DFT results

* cubic AgTe3 (silver telluride) (Im-3m), (100) slab: r2SCAN+rVV10 vacuum work function 4.60 eV
* Sc2HfN (R-3m), (10-17) surface: r2SCAN vacuum work function 3.29 eV
* MoTe (P63/m), (12-30) surface: r2SCAN vacuum work function 5.10 eV
* triclinic Ta2Mo16H3Te24 (P-1), (110) slab: r2SCAN vacuum work function 5.10 eV
* hexagonal NdCo3Si2 (neodymium cobalt silicide) (P6/mmm), (10-11) slab, spin polarisation off: r2SCAN vacuum work function 4.18 eV
* orthorhombic nickel monophosphide (Cmc2_1), (100) slab, spin polarisation off: r2SCAN vacuum work function 5.12 eV
* orthorhombic SrIrIn4 intermetallic (Pmma), (012) slab: r2SCAN vacuum work function 3.84 eV
* NiIr3 (P63/mmc), (0001) surface: r2SCAN vacuum work function 5.39 eV
* tetragonal LaRh2Si2 (lanthanum rhodium silicide) (I4/mmm), (103) slab: r2SCAN vacuum work function 3.66 eV
* hexagonal Zr6NiSb2 (zirconium nickel antimonide) (P-62m), (10-10) slab, spin polarisation off: r2SCAN vacuum work function 3.90 eV
* rhombohedral La2Ni2S (lanthanum nickel sulfide) (R-3m), (01-18) slab: r2SCAN vacuum work function 2.94 eV
* rhombohedral Sc2ON (R-3m), (10-17) slab: r2SCAN vacuum work function 2.62 eV
* orthorhombic TaPt2 intermetallic (Pnma), (010) slab: r2SCAN vacuum work function 5.14 eV
* Ta4CN3 (P63/mmc), (10-18) surface: r2SCAN vacuum work function 3.91 eV
* triclinic Pt9Al intermetallic (P-1), (201) slab: r2SCAN vacuum work function 5.59 eV
* cubic Rh2ZnAl intermetallic (Fm-3m), (111) slab: r2SCAN vacuum work function 4.50 eV
* tetragonal ordered TiTa0.5Nb0.5C2 (I-4m2), (100) slab: r2SCAN vacuum work function 3.65 eV
* tetragonal Mg2Ni3Al2 intermetallic (I4/mmm), (001) slab, spin polarisation off: r2SCAN vacuum work function 3.67 eV
* Ti6Ru6OsAl (C2/m), (31-1) surface: r2SCAN vacuum work function 3.78 eV
* tetragonal W4Ni2Rh3Ir7 intermetallic (P-4m2), (114) slab, spin polarisation off: r2SCAN vacuum work function 5.23 eV
* monoclinic BaIrAs2 (barium iridium arsenide) (C2/m), (11-1) slab: r2SCAN vacuum work function 3.65 eV
* trigonal Ti2MoN3 (titanium molybdenum nitride) (P-3m1), (01-12) slab: r2SCAN vacuum work function 3.10 eV
* orthorhombic LaPtIn2 intermetallic (Cmcm), (112) slab: r2SCAN vacuum work function 3.67 eV
* Pt2GaGe3 (Pn-3m), (111) surface: r2SCAN vacuum work function 4.57 eV
* trigonal IrPt3Sn4 intermetallic (P-3m1), (10-11) slab: r2SCAN vacuum work function 4.50 eV
* Ni3Ga2Si4 (Immm), (031) surface, no spin: r2SCAN vacuum work function 4.80 eV
* ScIr2Al (Fm-3m), (331) surface: r2SCAN vacuum work function 3.95 eV
* monoclinic barium bismuth oxide (C2/m), (100) slab: r2SCAN vacuum work function 3.04 eV
* tetragonal HfPd4PtPb2 intermetallic (I4/mmm), (001) slab: r2SCAN vacuum work function 4.20 eV
* monoclinic LaYCu4 intermetallic (C2/m), (001) slab: r2SCAN vacuum work function 3.20 eV
* tetragonal ZrIn2 intermetallic (I4_1/amd), (001) slab: r2SCAN vacuum work function 3.86 eV
* monoclinic Au5Bi2Sb4 (gold bismuth antimonide) (C2/c), (11-2) slab: r2SCAN+D4 vacuum work function 4.48 eV